First-principles data

| Compound | Symmetry | Case | Theory | Remark | Result |
|---|---|---|---|---|---|
| orthorhombic TiNb | #59 | - | HSE06 hybrid DFT | doubtful: it includes the strain energy of another functional's geometry | E_f 0.10 eV atom⁻¹ |
| TaMoMnGe | F-43m | - | DFT (PBEsol) | - | calculated density 11.66 g/cm3; mean NN distance 2.654 angstrom; length of lattice vector a 6.130 angstrom; mean interatomic distance between tantalum and its 8 nearest neighbouring atoms 2.654 angstrom |
| tetragonal Na2SrCaSb2 | #115 | (1+1) SL | r2SCAN+D3(BJ) | doubtful | reciprocal of the direction-averaged inverse hole effective mass 3.492 m₀ |
| HfZrI4Cl2 | Pm | 2 + 2 superlattice | rev-vdW-DF2 | - | cell volume per atom 34.4 Å^3/atom |
| monoclinic BaNiSn | #12 | - | DFT-LDA | - | average DOS within approximately ±0.4 eV of the Fermi level 0.619 states/eV per atom |
| Sc3TiPt2 | P4/mmm | - | MACE-MPA-0 (machine-learned potential) | - | C44 46.38 GPa; frequency of the highest optical mode at Γ in the computed cell 237.1 1/cm; Voigt-Reuss-Hill Poisson ratio ν_VRH 0.347; longitudinal wave speed cL in a polycrystal 4.282 km/s; polycrystalline transverse sound velocity 2.071 km/s; Debye temperature from elastic constants 262.2 K |
| BSiGeAs | P-4 | 2 + 2 superlattice | HSE06 hybrid DFT | - | calculated band gap Eg 0.59 eV |
| Rh3Fe | P63/mmc | - | TM | - | average DOS within approximately ±0.4 eV of the Fermi level 1.210 states/eV per atom; near-EF spin polarization 28.28 %; max. atomic spin moment ms 2.936 μB |